compound  space group  case  functional  remark  result
non-crystalline As2Se3  -  reaction As-Se + H2 → As-H + H-Se of one molecule with one As-Se bond, one scissile bond of 2.67 Å selected for a low-lying transition state, with 3 Se around the target As and 2 As around the leaving Se, whose other bond is at 108° to it  r2SCAN on r2SCAN+rVV10 geometries  the same calculation in r2SCAN+rVV10 missed its lab check on reaction energies; a learned potential made the glass  reaction energy ΔE referenced to the isolated molecule and the bare glass, negative if favorable 0.71 eV
initially bare Mo(211), after adsorbing 8.3 N per nm²  -  reaction 1/2 N2(g) → N(surface), 0.97 nm² cell  rev-vdW-DF2//r2SCAN+rVV10  r2SCAN+rVV10 missed its lab check; a rebuilt layer, which a real surface needn't reach; r2SCAN+rVV10's magnetism here may be an artefact  ΔEr averaged over coverage from 0 to this value -1.59 eV; mean energy of reaction for raising the coverage from 6.2 per nm² to this value -1.60 eV
(10-10) surface of GaN, capped with one F per top-layer Ga and one H per top-layer N, after removal of 4.1 N per nm² with 3 F put in place of each  -  reaction N(surface) + 3 HF(g) → 3 F(surface) + NH3(g), surface area of 0.99 nm² per cell  RPBE//r2SCAN+rVV10  not checked against measurements  ΔEr averaged over coverage from 0 to this value -0.73 eV; mean energy of reaction for raising the coverage from 3.0 per nm² to this value -1.01 eV
CoCp(CO)2 adsorbed on fluorinated rutile SnO2(110), with 4.7 terminal F and 4.7 bridging F per nm²  -  coverage 0.78 per nm², intact  r2SCAN+rVV10  not checked against measurements; the gap nearly closes, so it's sensitive to the cell and method; depends on the slab's thickness  adsorbate binding energy Eb (more negative = stronger binding) -1.55 eV
GaAs  F-43m  As vacancy at the Ga core of the 60° perfect dislocation, Burgers vector 1/2⟨110⟩, line along ⟨110⟩, glide plane (111), core structure: glide set, with a 5/7 ring and a single period, one defect per 16.0 Å of line  HSE06 on r2SCAN geometries  not checked against measurements; includes the potential of a charged line, which depends on the cell  charge transition level ε(+1/-1) at the dislocation core, relative to the bulk VBM 0.35 eV
one Br atom on free-standing graphene with a single C vacancy whose 3 rim atoms are replaced by N  -  -  transition-state theory on r2SCAN+rVV10  not checked against measurements; bonds of the sheet break open; the atom probably desorbs more easily than it passes; rough, by a factor of ten or more; no tunnelling  log10 of the jump frequency in s⁻¹ from the landing site over the through-membrane barrier at 25 °C -97.3; decadic log of the Arrhenius prefactor (s⁻¹) for penetration from where it lands at 25 °C 11.3; log10 of the jump frequency in s⁻¹ from the landing site over the through-membrane barrier at 400 °C -36.7; decadic log of the Arrhenius prefactor (s⁻¹) for penetration from where it lands at 400 °C 11.4
amorphous gallium zinc oxide with an atomic Ga:Zn ratio of 5:1  -  O atom (bonded to 3 Ga; 2.44 Å from the defect) at interstitial H (charge -1; as H on metal; nearest metals Ga at 1.7 Å, Ga at 1.8 Å, Ga at 2.8 Å, Ga at 3.0 Å and Ga at 3.6 Å)  r2SCAN  such values missed their lab check; a learned potential made the glass; usually not the lowest form at this charge; includes a lasting rearrangement of the glass  ¹⁷O NMR quadrupolar coupling parameter C_Q 5.27 MHz; quadrupole asymmetry parameter η 0.15
the aqueous equilibrium [TaO(OH)3(H2O)2] + C6H6O3 ⇌ [Ta(C6H5O3)(OH)4] + 2 H2O  -  ligand, in any protonation state: maltolate  LC-ωPBE-D3(BJ)/SMD//B3LYP-D4 with no outer waters  not checked against measurements, and ωB97M-V/SMD's mean absolute error on binding constants is 9.3 log units  log Keq at 25 °C 10.1
amorphous Ga2O3 (a-Ga2O3)  -  O atom (bonded to 3 Ga; 3.21 Å from the defect) at interstitial H (charge -1; as a hydroxyl; nearest metals Ga at 2.3 Å, Ga at 2.5 Å, Ga at 2.7 Å, Ga at 2.8 Å and Ga at 3.0 Å)  HSE06 on r2SCAN geometries  such values missed their lab check; a learned potential made the glass; metals trap two of the electrons; includes a lasting rearrangement of the glass  ¹⁷O NMR quadrupolar coupling parameter C_Q 3.85 MHz
WC  P-6m2  S at a vacancy trap on the C sublattice  PBEsol on rescaled r2SCAN geometries  not checked against measurements  log₁₀ cv for 50% S trapping at 100 °C (cv in vacancies per host atom) -102.3; log₁₀ cv for 50% S trapping at 400 °C (cv in vacancies per host atom) -56.5; log₁₀ cv for 50% S trapping at 800 °C (cv in vacancies per host atom) -35.2
Pca2₁ HfO2 with Mg on 3.12% and Mo on 3.12% of the cation sites  -  at zero stress, one Hf30MgMoO64 SQS realization, spatially uniform switching, roles of polar and spacer layers exchanged  LDA  not checked against measurements  E_reversed − E_initial (dopants fixed in place) -0.7 meV per formula unit; spontaneous polarization Ps (half the switched charge along c) 56.5 μC/cm²
Si2H6* → SiH3SiH2* + H*, Ru(10-15), 2.4 Me-amd nm⁻² precoverage  -  1.69 nm² cell, Me-amd: N,N'-dimethylacetamidinate  rev-vdW-DF2  not checked against measurements; an adsorbate has partly split; an adsorbed state may be short-lived; it may split as it lands  reaction energy with each species adsorbed separately -0.53 eV
an extra Ti atom in amorphous Si4O5N2  -  Fermi level at mid-gap  PBEsol on r2SCAN geometries  not checked against measurements; a learned potential made the glass; no lower charge was tried  q of the most stable charge state 0.00 e
amorphous indium zinc oxide with an atomic In:Zn ratio of 1:5  -  In atom (bonded to 5 O; 3.19 Å from the defect) at interstitial H (charge +1; as a hydroxyl; nearest metals Zn at 2.4 Å, Zn at 2.6 Å, Zn at 2.6 Å, Zn at 2.8 Å and Zn at 2.9 Å)  r2SCAN  not checked against measurements; a learned potential made the glass; includes a lasting rearrangement of the glass; without the cell's charged background, about 0.2 eV higher per unit of positive charge; with the core hole its sign may differ  initial-state In 1s core-level binding energy shift relative to the In average in the defect-free film 0.18 eV; In 1s binding energy shift without final-state effects, relative to the same atom in the absence of the defect -0.03 eV
Al3Cu2  P-3m1  self-supporting film (orientation (0001), thickness 1 nm), slab of 10 atomic layers cleaved to leave Al 0.95 Å above the underlying Cu plane on each face  RPBE on rescaled r2SCAN geometries  -  density of states at the Fermi level 0.526 states/(eV atom)
amorphous gallium zinc oxide with an atomic Ga:Zn ratio of 1:5  -  O atom (neighbours Ga at 1.80 Å (which has 3 O), Zn at 2.06 Å (4 O), Zn at 2.11 Å (4 O), Zn at 2.16 Å (4 O); 2.41 Å from the defect) at an O vacancy (charge +2; the missing O was bonded to 2 Ga and 1 Zn; nearest metals Ga at 1.9 Å, Zn at 2.2 Å, Zn at 3.3 Å, Zn at 3.5 Å and Zn at 3.5 Å), broadened by 1 eV, energy scale aligned to the experimental peak of ZnO  LAK with a full core hole on r2SCAN geometries  such values missed their lab check; a learned potential made the glass; includes a lasting rearrangement of the glass  O K-edge onset energy (σ = 0.25 Mb) 530.91 eV; centroid energy of the O K-edge absorption spectrum between 528 and 548 eV 538.44 eV; O K-edge NEXAFS peak position (1st of 5) 532.7 eV; O K-edge XAS peak position (peak 2 of 5) 535.2 eV; energy of the 3rd of 5 absorption maxima at the oxygen K edge 538.2 eV; O K-edge XAS peak position (4th of 5 peaks) 541.0 eV